We ran r²SCAN molecular dynamics on one impact of a neutral 25 eV Ar atom on amorphous SiO2 with 4.1 Si-CH3 per nm² (incident along the normal, aimed at a point 0.1 Å from the highest Si atom, on a line that passes 1.28 Å from H 1.7 Å above the top and 1.40 Å from C 0.8 Å above the top, slab at 0 K) (remark: not checked against measurements; one trajectory, not a mean; a learned potential made the glass) and found that its Ar reflection angle (from the surface normal) is 37 degrees and its scattering angle of reflected Ar relative to the incident direction is 143 degrees.
We ran r²SCAN + Boltzmann transport with a constant mean free path on cubic Ge6 Ir7 Sc4 (space group No. 229) (r2SCAN-optimized geometry) (remark: this method missed its lab check; the bands' parts of the mean Hall coefficient nearly cancel, so unequal scattering could change even its sign) and found that its weak-field ordinary Hall coefficient at 295 K is -0.654 ×10⁻¹⁰ m³/C.
We ran optB88-vdW//r²SCAN+rVV10 on tetrakis(dimethylamido)hafnium adsorbed on a full inhibitor layer of butylphosphonic acid (bound by BuPO3H2 + OH* → PC4H10O3* + H2O; 3.3 per nm²), less one molecule per cell, on amorphous HfO2 with 6.7 OH per nm² (1.19 nm² cell) (remark: not checked against measurements; one patch of a glass that a learned potential made) and found that its ΔE_ads for the molecularly adsorbed state (negative = stable) is -1.27 eV.
We ran ωB97M-V/SMD//B3LYP-D4 on the aqueous cleavage of the Si-Si bond of Si(GeH3)2(OH)-SiH3 (a cluster model of SiGe) by HF2⁻ (3 further explicit waters, etchant at 1 mol/L, associative path) (remark: this method missed its lab check) and found that its ΔE‡_elec(gas) contribution to ΔG‡ (25 °C) is -86.6 kJ mol⁻¹, its implicit solvation term in ΔG‡ (25 °C) is 95.2 kJ mol⁻¹, its ΔZPE term of the free-energy barrier ΔG‡ at 25 °C is 8.3 kJ mol⁻¹, its thermal correction to ΔH‡ at 25 °C (ZPE not included) is -1.9 kJ mol⁻¹ and its ΔG‡ − ΔH‡ at 25 °C (entropic term, −TΔS‡) is 59.6 kJ mol⁻¹.
When the H-transfer step from adsorbed CHNC to the Co(0001) surface, CHNC* → CNC* + H* is calculated with harmonic transition-state theory on optB88-vdW//rev-vdW-DF2 (remark: the same calculation in rev-vdW-DF2 missed its lab check on barriers), the log10 of the forward rate constant in s⁻¹ at 200 °C is 6.8, the log10 of the forward rate constant in s⁻¹ at 300 °C is 7.9, the log10 of the forward rate constant in s⁻¹ at 400 °C is 8.7 and the lg(k_rev/s⁻¹) at 300 °C, site-normalised, unit coverages is 8.2.
We ran r²SCAN+rVV10//rev-vdW-DF2 on MoBr4(ads) → MoBr3(ads) + Br(ads) on Mo(110) at an I precoverage of 5.3 nm⁻² (slab cell with a surface area of 1.12 nm²) (remark: this method puts whole depositions too far uphill; the layer rearranges into a higher form than its reference, and a lower one may exist) and found that its reaction energy for separately adsorbed reactants and products is -0.65 eV.
We ran r2SCAN on Rh substituting for Si at the 30° Shockley partial in cubic Si (silicon) (space group No. 227) (Burgers vector 1/6⟨112⟩, line along ⟨110⟩, glide plane (111), core structure: glide set, with its core atoms paired along the line, one defect per 15.4 Å of line) (remark: this method missed its lab check) and found that its binding energy to the dislocation (positive = attractive) for a mid-gap Fermi level, charge state -1 at the core and +1 in the bulk is 0.67 eV, its segregation energy to the dislocation for charge state +1, sign chosen so that positive means attraction is 0.23 eV, its segregation energy to the dislocation for charge state 0, sign chosen so that positive means attraction is 0.57 eV and its segregation energy to the dislocation for charge state -1, sign chosen so that positive means attraction is 1.04 eV.
When the reaction HfCl4 → HfCl3* + Cl* at a full inhibitor layer of C6H6 (bound by C6H6 → C6H6*; 2.5 per nm²), less one molecule per cell, on clean Ru(0001) surface (10 Pa gas pressure, 1.57 nm² cell) is calculated with transition-state theory on r²SCAN+rVV10 (remark: not checked against measurements; no saddle was found; the inhibitors move aside, over an unknown barrier; the products lie above the transition state; with estimated vibrations), the base-10 logarithm of the per-site forward rate in s⁻¹ at 250 °C, assuming no reverse reaction is 4.1.
When the orthorhombic Rh2 Si1 (111) surface (space group No. 62) (outer planes as cut: Rh/Si/Si/Rh at depths of 0.0/0.1/0.3/0.9 Å, axes: 5.5 × 3.9 × 7.4 Å) is calculated with RPBE//rev-vdW-DF2 (remark: not checked against measurements), the work function φ is 4.73 eV.
When the gas-phase dissociation ZnMe2(NMe3) → ZnMe2 + NMe3 is calculated with PBE0-D3(BJ)//ωB97X-D3(BJ) (remark: not checked against measurements), the bond cleavage energy at 0 K is 0.37 eV.
We ran HSE06 on r²SCAN geometries on an O atom (bonded to 3 Ga at 1.83 to 2.05 Å) in amorphous In-Ga-O with In:Ga = 1:5 (non-defective cell, melt-quench realization 1) (remark: such values missed their lab check; a learned potential made the glass) and found that its ¹⁷O quadrupole coupling constant (C_Q) is 3.78 MHz.
When a short-circuited TiN(111)/Hf0.5Zr0.5O2(001)/TiN(111) capacitor with a polar Pca2_1 film and Ti-terminated electrodes (8 cation planes thick, ordered alloy, at -2% biaxial strain, rock-salt TiN strained to fit the film, abrupt single-domain model, polarization counted from cubic fluorite) is calculated with r²SCAN+rVV10 (remark: not checked against measurements), the out-of-plane polarization at the film center normalized to the bulk value is 92 %.
We ran HSE06 on a Re atom occupying a Sc lattice site in monoclinic Al7 N8 Sc1 (space group No. 8) (alloy with ordered site occupancies) (remark: spin-orbit coupling matters here, and is left out; less sure for a partly filled d or f shell; the host's gap may be too narrow) and found that its (−/0) thermodynamic transition level above the valence band edge is 4.47 eV, its (−/0) thermodynamic transition level below the conduction band edge is 0.90 eV, its (2−/−) thermodynamic transition level above the valence band edge is 4.80 eV and its (2−/−) thermodynamic transition level below the conduction band edge is 0.57 eV.
When gaseous Ta(NEt)Br3 (name: tribromo(ethylimido)tantalum) is calculated with PBE0-D3(BJ)//ωB97X-D3(BJ) (remark: not checked against measurements), the ionisation energy (vertical) is 9.30 eV, the adiabatic ionization energy is 8.87 eV, the vertical electron affinity is 1.00 eV, the electron affinity E(optimized neutral) − E(optimized anion) is 1.31 eV and the VDE (anion) is 1.78 eV.
We ran DD-RSH-CAM on Ti on Zn's site in wurtzite ZnO (space group P63mc) (remark: a further charge may be stable; this method missed its lab check) and found that its max. stable charge state q is 2 e and its lower limit of the stable charge states is 0.00 e.
When gaseous As(NMe2) (name: (dimethylamido)arsenic) is calculated with ωB97M-V//ωB97X-D3(BJ) (remark: a ground state's spin is unsure), the energy of the optimised cation relative to the vertically ionised molecule is -0.26 eV and the energy change of the anion on relaxation from the neutral geometry is -0.07 eV.
We ran r²SCAN with HSE06 band edges on substitutional Ir in diamond-cubic germanium (space group No. 227) (remark: a further charge may be stable; this method missed its lab check) and found that its max. stable charge state q is 1 e and its lower limit of the stable charge states is -1 e.
We ran PBEsol on orthorhombic antipolar HfO2 (space group No. 61, Pbca) containing aluminum on 6.25% of its cation sites and charge-balancing oxygen vacancies on 1.56% of its O sites (coherent with the (001) plane of the polar phase at -1% biaxial strain, in its own most stable orientation, one SQS supercell (Hf30Al2O63)) (remark: not checked against measurements) and found that its pseudocubic lattice parameter, shortest axis is 4.948 Å, its intermediate axis length of the pseudocubic unit cell is 5.043 Å and its largest pseudocubic lattice parameter is 5.167 Å.
We ran HSE06 on r²SCAN geometries on a Zn atom (bonded to 5 O; 3.77 Å from the defect) at interstitial H (charge +1; as a hydroxyl; nearest metals In at 2.5 Å, Ga at 2.7 Å, In at 2.7 Å, In at 2.9 Å and Ga at 2.9 Å) in a-InGaZnO (In:Ga:Zn = 2:1:2) (remark: such values missed their lab check; a learned potential made the glass) and found that its ⁶⁷Zn quadrupole coupling constant (C_Q) is 26.7 MHz.
We ran r²SCAN+rVV10 on GaCl3 on clean RuAl(110) (coverage 1.00 per nm², reacted: split into GaCl (on Ru) and 2 × Cl (on Al and Ru), 2 Ga-Cl bonds opened) and found that its net Bader charge of the original adsorbate species is -1.17 e and its ΔΦ is 0.55 eV.
When the gas-phase reaction GaCl3(C2H4) → GaCl3 + C2H4 is calculated with ωB97M(2)//PBE0-D3(BJ) (remark: this method missed its lab check), the bond dissociation energy at 298 K (as an enthalpy) is 43.7 kJ mol⁻¹.
We ran HSE06 on r²SCAN geometries on an O atom (bonded to 3 In and 1 Zn at 1.92 to 2.30 Å) in a-InGaZnO (In:Ga:Zn = 5:1:3) (non-defective cell, melt-quench realization 2) (remark: such values missed their lab check; a learned potential made the glass) and found that its ¹⁷O quadrupole coupling constant (C_Q) is 3.08 MHz.
We ran B2GP-PLYP-D3(BJ)//ωB97X-D3(BJ) on gaseous FeCl(CO)2 (name: dicarbonylchloroiron) (remark: not checked against measurements; spin-contaminated) and found that its VDE (anion) is 2.40 eV.
We ran r²SCAN+rVV10 on HfCl4 adsorbed on a full inhibitor layer of butyl(dimethylamino)dimethylsilane (bound by SiMe2(nBu)(NMe2) → SiC8H20N* + ½ H2; 1.3 per nm²), less one molecule per cell, on clean Cu(111) surface (in-plane cell area 1.48 nm²) (remark: not checked against measurements) and found that its ΔE_ads for the molecularly adsorbed state (negative = stable) is -1.54 eV.
We ran r²SCAN + T-matrix and Boltzmann transport on a C atom occupying an In lattice site in bixbyite indium sesquioxide (1×10²⁰ cm⁻³ of C_In defects with charge +1, C2 host site, C relaxed into an interstitial-vacancy-like configuration, phonon scattering by free carriers ignored) (remark: this method missed its lab check on dopants that give free carriers; the defect's scattering is probably a little low; rough, as an atom is too loosely held to be harmonic) and found that its average phonon-defect relaxation rate 1/τ at 0.5 THz, force-constant change only is 0.25 ns⁻¹, its average phonon-defect relaxation rate 1/τ at 1 THz, force-constant change only is 4.6 ns⁻¹, its average phonon-defect relaxation rate 1/τ at 1.5 THz, force-constant change only is 52 ns⁻¹, its average phonon-defect relaxation rate 1/τ at 2 THz, force-constant change only is 99 ns⁻¹, its average phonon-defect relaxation rate 1/τ at 3 THz, force-constant change only is 160 ns⁻¹ and its average phonon-defect relaxation rate 1/τ at 4 THz, force-constant change only is 140 ns⁻¹.
We ran PBEsol on r²SCAN+rVV10 geometries on a VN(001)/P4mm-PbTiO3(001)/VN(001) capacitor under short-circuit boundary conditions (17 cation planes thick, ending in TiO2, rock-salt VN strained to fit the film, abrupt single-domain model) (remark: the same calculation in r2SCAN+rVV10 missed its lab check; the electrode is strained by up to 5.3%; sensitive to the k-mesh; carriers spilled into the film in r2SCAN+rVV10, so barriers and fields reflect a pinned band edge, not the interface; includes any change in the interface's bonding) and found that its change in electron barrier height on polarisation reversal (pointing away from the electrode minus towards it) is 0.51 eV.
We ran r²SCAN+rVV10 on InMe3 adsorbed on Si0.5Ge0.5(100), with OH on each dimer's Si and H on its Ge, on alternate sides of the row (molecular adsorbate, areal density 0.82 nm⁻²) (remark: one random arrangement of the alloy; at best metastable, as a reacted form is lower in r2SCAN+rVV10) and found that its adsorption-induced deformation energy of the surface is 0.09 eV, its E_def(adsorbate) is 0.06 eV, its interaction energy of the strained adsorbate and surface in the distortion/interaction analysis is -1.23 eV and its ΔEc,nl on adsorption (nonlocal dispersion term) is -0.33 eV.
When a regular Si-Si bond with added H and OH near the interface of nitrided SiO2 on Si(001) (at a depth of 1.2 Å in the Si from interface 1) is calculated with HSE06 (remark: one site in one model; its rebonding leaves an atom further out short of a bond; the defect moves or rebonds away from this site), the net spin magnetic moment in charge state -2 is 0.00 μB.
When the gas-phase dissociation C2F6⁻ (much stretched) → CF3⁻ + CF3 (parent molecule: hexafluoroethane) is calculated with ωB97M-V//ωB97X-D3(BJ) (remark: not checked against measurements; the ion is at best metastable), the dissociation energy at 0 K is 1.44 eV.
We ran r2SCAN on Pca2_1 Hf0.5Zr0.5O2:(La,Ti) with 6.25% La and 3.12% Ti on the cation sublattice and 1.56% charge-compensating V_O on the O sublattice (zero stress, one Zr15Hf14La2TiO63 special quasirandom structure (SQS)) (remark: not checked against measurements) and found that its ⟨ε∞⟩ is 4.90.
We ran r²SCAN+rVV10 on a free-standing (010) slab of polar orthorhombic (Pca21) ZrO2 with 8 cation layers (polar axis along c, 2 O per surface replaced by 2 F each, per 27 Å² cell) (remark: not checked against measurements) and found that its surface energy (mean of both faces, relative to the crystal and free HF and H2O at 0 K) is -1.10 J/m², its total energy referenced to the monoclinic (P21/c) bulk crystal and isolated HF and H2O at T = 0 K is -196.2 meV per cation, its polymorph energy of the bulk from which the slab was cut, measured from the monoclinic (P21/c) bulk is 34.8 meV per cation, its total-energy change per oxygen atom of the bare film replaced by 2 F, with uptake of HF and release of H2O (exothermic if negative) is -2.675 eV, its abs. face-to-face vacuum-level offset is 0.00 eV and its ionisation energy minus that of the adsorbate-free film (taken from the bulk valence band edge, mean of both sides) is 0.28 eV.
When an O atom (bonded to 1 In, 1 Ga and 2 Zn at 1.88 to 2.31 Å) in amorphous In-Ga-Zn oxide (In:Ga:Zn = 1:1:2) (defect-free, quenched sample 5) is calculated with r2SCAN (remark: such values missed their lab check; a learned potential made the glass; the sign means little, as η is near 1), the ¹⁷O quadrupole coupling constant (C_Q) is -3.40 MHz and the ηQ is 0.98.